First-principles data

Crystal, Symmetry, Functional, Result
chalcopyrite InAlAs2, -, r2SCAN+rVV10 and r2SCAN, polaron effective mass m_p* (holes) 0.51 m0
YNi2SbO6, R3, r2SCAN meta-GGA, magnetic ordering (Curie) temperature 97 K; T_MFA 147 K; Curie–Weiss temperature -153 K; energy width of the spin-wave spectrum 40 meV
Co3FeN4, I-42m, r2SCAN meta-GGA, Curie–Weiss temperature 154 K
tetragonal As1 Sc5 Sn2, No. 140, r2SCAN meta-GGA, universal anisotropy 2.1